Computed values

Na5CuSb2 (space group R-3m, No. 166) / evGW0@r2SCAN / calculated direct gap Eg,dir: 1.779 eV